Calculated properties

otherwise clean Si(001)-2×1 with rebonded SB steps, reaction SiH2Cl* → SiHCl* + H* (decomposition of an adsorbed fragment; the group's H moves to a surface Si atom that is two bonds from its site, and its Si atom bonds to a surface Si atom that is bonded to its site) at two neighbouring rebonded atoms at a step's foot (Si-SiH2Cl and Si-Cl), 4.73 nm² cell; RPBE//r2SCAN+rVV10 (remark: not checked against measurements; a bare dimer is flat rather than buckled in some state; its electronic state is in doubt; the steps were kept buckled, though a level form with spins is lower in some methods); reaction energy: -0.37 eV; reaction energy to the product at the most stable site found: -0.54 eV
O vacancy holding two H in amorphous InGaZnO4 (cooled at 270 K/ps), site average, E_F at the conduction-band edge, referenced to ½O2 and ½H2; r²SCAN (remark: a learned potential made the glass; not checked against measurements); defect formation energy, q = +2: 2.36 eV; defect formation energy, q = 0: 3.74 eV
amorphous GaZnO_x (Ga/Zn = 1/5), O atom (bonded to 3 Zn; 3.45 Å from the defect) at an O vacancy (charge 0; the missing O was bonded to 4 Zn; nearest metals Zn at 1.5 Å, Zn at 1.6 Å, Zn at 2.3 Å, Zn at 2.4 Å and Zn at 3.6 Å); r²SCAN (remark: such values missed their lab check; a learned potential made the glass); C_Q (e²qQ/h) of ¹⁷O: 3.32 MHz; quadrupolar asymmetry parameter η_Q: 0.06
Al3Ni in No. 62, Cl substituting for Al in an off-center position, 8d Wyckoff site of Al; PBEsol + defect scattering theory (remark: not checked against measurements); isotropic average of the dilute-limit defect resistivity per at.%: 36.1 μΩ cm per at.%
amorphous In-Ga-Zn oxide (In:Ga:Zn = 2:1:1), In atom (neighbours O at 2.07, 2.16, 2.22, 2.31 and 2.42 Å; H at 1.88 Å; nearest metal Zn at 3.01 Å; 1.88 Å from the defect) at an O vacancy holding two H (charge 0; as two H on metals; the missing O was bonded to 2 In and 2 Zn; nearest metals Zn at 2.0 Å, In at 2.1 Å, In at 2.2 Å, Zn at 2.5 Å and Zn at 3.4 Å); HSE06 on r2SCAN geometries (remark: such values missed their lab check, which had only other elements; a learned potential made the glass); C_Q(¹¹⁵In): 203 MHz; quadrupolar asymmetry parameter η_Q: 0.40
cubic diamond (C), O_i, defect charge 0, C2 point symmetry; PBEsol at r2SCAN's lattice; ⟨d(O–C)⟩ over 2 C neighbors of the defect O: 1.272 Å
P21/c monoclinic phase of Hf0.5Zr0.5O2 with Y dopants at 6.25% of cation sites and charge-neutralizing O vacancies at 1.56% of sites, in-plane lattice fixed to the polar phase's (111) plane at 0% biaxial strain, most stable orientation of this phase, one Hf15Zr15Y2O63 special quasirandom structure; r2SCAN+rVV10 (remark: the monoclinic phase is strongly distorted); volume per cation site: 35.36 Å^3; in-plane film stress, averaged over the two in-plane directions (tensile > 0): 3.6 GPa
the reaction TaI* → Ta* + I* on Si-terminated TaSi2(10-12); rev-vdW-DF2 (remark: this method missed its lab check; the surface itself rearranges); reaction barrier measured from the adsorbed reactant: 1.49 eV
bare AlN (10-10) substrate, surface Al atom (bonded to 3 N, and to C of the adsorbate; 0.1 Å below the adsorbate-free surface's top heavy atom) beside reacted SiMe3Cl (split into C3H9Si (on Al and N) and Cl (on Al)), 1.08 nm⁻² coverage; PBEsol ΔSCF on r2SCAN+rVV10 geometries (remark: its lab check passed, but had no case like this; its calibration, in a metal, may not carry over; other products may be lower); BE(Al 2p3/2) relative to E_vac of the surface prior to adsorption (single-line experimental calibration): 78.07 eV
2H-MoTe2 (P63/mmc) with As on 2.08% of the Te sites (5.4×10²⁰ cm⁻³), bulk layered crystal, periodic array of neutral dopants, at the undoped r2SCAN+rVV10 lattice, no spin-orbit coupling; TASK on r2SCAN+rVV10 geometries (remark: not checked against measurements); energy of the conduction valley at K relative to the band edge (undoped host): 0.027 eV; change on doping in the energy of the conduction valley at K relative to the band edge: -0.023 eV; depth of the valence valley at K below the valence band edge (undoped host): 0.038 eV; change on doping in the depth of the valence valley at K below the valence band edge: 0.093 eV
half-Heusler MgNiSb in No. 216, r²SCAN geometry; r2SCAN + Boltzmann transport with a constant mean free path (remark: not checked against measurements); transverse ordinary magnetoresistance Δρ/ρ_0 (three-axis mean, B × mean free path = 100 T·nm): 0.62 %; transverse ordinary magnetoresistance Δρ/ρ_0 (three-axis mean, B × mean free path = 1000 T·nm): 19 %; longitudinal orbital MR ratio [ρ(B) − ρ(0)]/ρ(0) at Bℓ = 100 T nm, three-axis mean: 0.67 %; longitudinal orbital MR ratio [ρ(B) − ρ(0)]/ρ(0) at Bℓ = 1000 T nm, three-axis mean: 17 %
TaF3 adsorbed on Al-terminated Al3Ta(110); r2SCAN+rVV10//rev-vdW-DF2 (remark: the same calculation in rev-vdW-DF2 missed its lab check); adsorption energy (negative values indicate binding): -3.64 eV; formation energy E_f with respect to solid tantalum and gaseous HF and H2: -4.32 eV